- BN, N knock-on, hexagonal BN structure, atom with 3 B neighbours, 192 atoms at 0 K, lattice from r2SCAN+rVV10, recoil direction [1 -0.55 -0.45 -0.43] (45° from a bond), passing 0.6 Å from the N atom 5.0 Å along the path, one run with a 24.8 eV recoil: DFT-r2SCAN (remark: not checked against measurements) potential energy over the perfect crystal's (at the trajectory's highest frame) 18.49 eV
- Si2N2O, recoiling N atom, sinoite structure, axes c < b < a, bonded to 3 Si, 200-atom cell at 0 K, kicked about 3° off [-100], 76° from pointing at a bonded neighbour, on a line that passes 0.2 Å from the N atom 3.9 Å ahead, one trajectory after a recoil of 18.8 eV: HSE06 on r2SCAN geometries (remark: not checked against measurements) potential energy over the perfect crystal's (at the trajectory's highest frame) 17.60 eV